DFT results

- HfZr₂ intermetallic (Cmcm, #63), (001) face, thickness t = 12.7 Å: DFT-PBEsol surface energy 1.79 J/m2
- hafnium nitride (Hf₃N₂) (R3̄c, #167), (101̄1) face, thickness t = 9.1 Å: DFT (LDA) (remark: doubtful: it includes the strain energy of another functional's geometry) surface energy 2.88 J/m2
- (010) Mg₂GeSiN₄ surface (Pmn2₁, #31), thickness t = 11.4 Å: r²SCAN+D3(BJ)-ATM surface energy 1.71 J/m2
- SrMgAu₂Ga₂ intermetallic (P3̄m1, #164), (101̄0) face, thickness t = 3.9 Å: DFT-PBEsol surface energy 1.12 J/m2
- Ir₂Rh intermetallic (Immm, #71), (001) face, thickness t = 4.0 Å: DFT (LDA) (remark: doubtful: it includes the strain energy of another functional's geometry) surface energy 3.95 J/m2
- SrSnS2 (Pmn21), (100) surface, 6.2 Å film: HISS (remark: doubtful: it includes the strain energy of another functional's geometry) surface energy 0.81 J/m2
- K2CdGeSe4 (I-4), (100) surface, 7.5 Å film: DFT-r2SCAN surface energy 0.24 J/m2
- Ni₂AgCuIn₈ intermetallic (P422, #89), (110) face, thickness t = 9.3 Å: DFT-r2SCAN surface energy 0.62 J/m2
- TaIrZn₂ intermetallic (I4̄m2, #119), (100) face, thickness t = 6.3 Å: PET-OMat-S (machine-learned potential) surface energy 1.74 J/m2
- (100) cesium calcium tribromide surface (Cmcm, #63), thickness t = 8.6 Å: PET-MAD-S 1.6+D3(BJ) (machine-learned potential) surface energy 0.42 J/m2
- WMo₁₀ intermetallic (C2/m, #12), (100) face, thickness t = 9.5 Å: MACE-MPA-0 (machine-learned potential) surface energy 3.00 J/m2
- titanium tungsten boride (TiWB₂) (Pmc2₁, #26), (010) face, thickness t = 13.4 Å: HISS (remark: doubtful: it includes the strain energy of another functional's geometry) surface energy 4.57 J/m2